formula & space group & experimental value & functional & result \\
\hline
monoclinic LaV(PO$_{4}$)$_{2}$ & C2 & - & r²SCAN+U shifted to the HSE06 gap & zero-frequency electronic refractive index 1.75; high-frequency dielectric constant 3.07; refractive index at 589 nm 1.77; optical birefringence (λ → ∞) 0.071; Δn(589 nm) 0.080; Abbe value 50 \\
cristobalite-type BAsO$_{4}$ & - & refractive index = 1.68 (tetragonal, at 589 nm) & r²SCAN shifted to the HSE06 gap & zero-frequency electronic refractive index 1.68; high-frequency dielectric constant 2.81; refractive index at 589 nm 1.69; optical birefringence (λ → ∞) 0.028; Δn(589 nm) 0.029; Abbe value 64 \\
tetragonal LaBiCu$_{2}$O$_{2}$Te$_{2}$ & P4mm & - & r²SCAN shifted to the HSE06 gap & zero-frequency electronic refractive index 3.45; high-frequency dielectric constant 11.9; refractive index at 589 nm 3.74; optical birefringence (λ → ∞) 0.294; Δn(589 nm) 0.127; direct optical absorption onset E$_{onset}$ at 1 μm⁻¹ 0.73 eV \\
triclinic C$_{13}$H$_{11}$AgClN$_{3}$ & P-1 & - & r²SCAN+rVV10 shifted to the HSE06 gap & zero-frequency electronic refractive index 1.89; high-frequency dielectric constant 3.58; refractive index at 589 nm 1.97; optical birefringence (λ → ∞) 0.446; Δn(589 nm) 0.524; Abbe value 13 \\
orthorhombic BaYCrO$_{4}$ & Pnma & - & r²SCAN+U shifted to the HSE06 gap & zero-frequency electronic refractive index 2.05; high-frequency dielectric constant 4.21; refractive index at 589 nm 2.10; optical birefringence (λ → ∞) 0.024; Δn(589 nm) 0.030; Abbe value 28 \\
triclinic Li$_{2}$PbThCl$_{8}$ & P-1 & - & r²SCAN+rVV10 shifted to the HSE06 gap & zero-frequency electronic refractive index 1.80; high-frequency dielectric constant 3.24; refractive index at 589 nm 1.84; optical birefringence (λ → ∞) 0.078; Δn(589 nm) 0.087; Abbe value 31 \\
C13H14O3 & P-1 & - & r²SCAN+rVV10 shifted to the HSE06 gap & zero-frequency electronic refractive index 1.73; high-frequency dielectric constant 2.99; refractive index at 589 nm 1.77; optical birefringence (λ → ∞) 0.239; Δn(589 nm) 0.268; Abbe value 24 \\
orthorhombic FrPdH & Cmcm & - & r²SCAN+rVV10 shifted to the HSE06 gap & zero-frequency electronic refractive index 2.37; high-frequency dielectric constant 5.61; refractive index at 589 nm 2.81; optical birefringence (λ → ∞) 0.182; Δn(589 nm) 0.617; direct optical absorption onset E$_{onset}$ at 1 μm⁻¹ 1.98 eV \\